Calculated properties

With r2SCAN, we obtain for Hf2S2Ti3 (#194) a magnetic moment per atom of 0.00 μ_B/atom.